DFT results

HSE06+D3 run on La4HF3Cl8 (Imm2, orthorhombic) finished: calculated VBM–CBM gap = 5.50 eV
HSE06@PBE run on Ca2NCl (R-3m, rhombohedral) finished: calculated VBM–CBM gap = 3.69 eV
revTPSS run on BeSiSb2 (Amm2, orthorhombic) finished: volume per atom = 24.5 Å³/atom
r2SCAN+rVV10 run on MgV5O12 (magnesium vanadium oxide) (C2, monoclinic), +2% uniaxial strain along [100] finished: net magnetic moment μ = 0.17 Bohr magnetons per atom
r²SCAN run on intermetallic Ag12Bi3Sn (P4/mmm, tetragonal) finished: D_calc = 10.57 g cm⁻³, nearest-neighbor distance averaged over all atoms = 3.015 Å, mean distance between the bismuth site and the 12 closest atoms = 3.068 Å
GGA-PBEsol run on ordered SnS0.2Te0.8 (R-3m, rhombohedral), +2% biaxial strain in the (10-10) plane finished: volume per atom = 30.0 Å³/atom
BEEF-vdW run on RbCN (R3m, rhombohedral) finished: direction-averaged hole mass m_h (harmonic mean) = 2.936 m0
GGA-PBEsol run on Y5P4Sb (R-3m), -3% biaxial strain in the (10-10) plane finished: volume per atom = 22.3 Å³/atom
DFT-LDA run on As2O3 (R3m, rhombohedral), -3% uniaxial strain along [1-100] (remark: doubtful: it relaxed to a cell whose proportions differ from the given one's by over 8%) finished: direction-averaged hole mass m_h (harmonic mean) = 0.657 m0, strain energy = 5.958 meV per atom, uniaxial tensile stress (negative in compression) = -3.863 GPa
sX-LDA run on C3I6 (P-1), on the lattice of C3Br6 finished: calculated VBM–CBM gap = 0.58 eV
r2SCAN+rVV10 run on Hf2SnGeO8 (Cmmm, orthorhombic), on the lattice of Hf2TiGeO8 finished: calculated E_g^dir = 2.868 eV
r²SCAN run on 3R graphite (C), +2% uniaxial strain along [0001] finished: R(589 nm) = 26.89 %, real refractive index (589 nm) = 2.501, extinction coefficient k at 589 nm = 1.194, real refractive index (193 nm) = 0.836, extinction coefficient k at 193 nm = 0.618; vs experiment: unstrained C (diamond, Fd-3m): refractive index = 2.4 (visible)
r²SCAN run on Ba2Cu2AsSbF2 (P4mm), +2.4% biaxial strain in the (001) plane finished: ε_⊥ (normal to the (001) plane) = -3.352 %
GGA-PBEsol run on Sr2ScO3F (P4/nmm) finished: min. optical phonon freq. at Γ (imag. as negative) = 49.11 cm⁻¹
SevenNet-l3i5 (machine-learned potential) run on VPtGe (vanadium platinum germanide) (P21/m, monoclinic) (remark: doubtful: it relaxed to a cell whose proportions differ from the given one's by over 8%) finished: volume per atom = 14.5 Å³/atom
PET-OMat-S (machine-learned potential) run on Mg6S4SeTe (Cm, monoclinic) finished: volume per atom = 25.4 Å³/atom